* Sc$_4$As$_3$ [I$\bar{4}$3d], (411)-oriented surface: r²SCAN surface energy γ 1.2 J/m^2
* Y4Fe3Al16 [P4/mmm], (110) surface: r²SCAN surface energy γ 1.5 J/m^2